Calculated properties

Q: What does r²SCAN give for tetragonal Y$_{2}$Ni$_{4}$ZnP$_{3}$ (P$\bar{4}$m2, no. 115)?
A: The average net Bader charge per Y atom is 1.75 e, the average net Bader charge per Ni atom is -0.23 e, the average net Bader charge per Zn atom is 0.11 e and the average net Bader charge per P atom is -0.90 e.

Q: What does r²SCAN give for C15 TmPt$_{2}$?
A: The average net Bader charge per Tm atom is 1.69 e and the average net Bader charge per Pt atom is -0.85 e.

Task: estimate the r²SCAN result for orthorhombic Ta$_{2}$P$_{5}$ (Pnma, no. 62).
Answer: average net Bader charge per Ta atom 1.55 e and average net Bader charge per P atom -0.62 e

Q: What does r²SCAN give for orthorhombic MgAlF$_{5}$ (Immm, no. 71)?
A: The average net Bader charge per Mg atom is 1.81 e, the average net Bader charge per Al atom is 2.65 e and the average net Bader charge per F atom is -0.89 e.

Task: estimate the r²SCAN result for triclinic Ag$_{5}$Te$_{4}$ (P$\bar{1}$, no. 2).
Answer: average net Bader charge per Ag atom 0.17 e and average net Bader charge per Te atom -0.21 e

Q: What does r²SCAN give for rhombohedral BaGe(IO$_{3}$)$_{6}$ (R3, no. 146)?
A: The average net Bader charge per Ba atom is 1.73 e, the average net Bader charge per Ge atom is 2.59 e, the average net Bader charge per I atom is 2.71 e and the average net Bader charge per O atom is -1.14 e.

Task: estimate the r²SCAN result for Sc2AgSn (Fm-3m).
Answer: average net Bader charge per Sc atom 1.39 e, average net Bader charge per Ag atom -1.11 e and average net Bader charge per Sn atom -1.66 e

Q: What does r²SCAN give for orthorhombic ordered Mg$_{1.5}$Zn$_{4.5}$Al (Immm, no. 71)?
A: The average net Bader charge per Mg atom is 1.58 e, the average net Bader charge per Zn atom is -0.70 e and the average net Bader charge per Al atom is 0.77 e.

Q: What does r²SCAN give for orthorhombic Sr$_{2}$AgGa$_{5}$ (Cmcm, no. 63)?
A: The average net Bader charge per Sr atom is 1.35 e, the average net Bader charge per Ag atom is -0.82 e and the average net Bader charge per Ga atom is -0.38 e.

Q: What does r²SCAN give for ScHf2Ir9 (P4/mmm)?
A: The average net Bader charge per Sc atom is 1.64 e, the average net Bader charge per Hf atom is 1.90 e and the average net Bader charge per Ir atom is -0.60 e.

Q: What does r²SCAN give for orthorhombic Zn$_{5}$GaAl$_{2}$ (Immm, no. 71)?
A: The average net Bader charge per Zn atom is -0.18 e, the average net Bader charge per Ga atom is -0.38 e and the average net Bader charge per Al atom is 0.64 e.

Task: estimate the r2SCAN+U result for Bi3NiMn2O9 (C2/c).
Answer: average net Bader charge per Bi atom 1.97 e, average net Bader charge per Ni atom 1.35 e, average net Bader charge per Mn atom 1.89 e and average net Bader charge per O atom -1.23 e